First-principles data

Ti11O18 in P1 by r2SCAN meta-GGA → modulus of elasticity in shear 85 GPa, Young modulus 223 GPa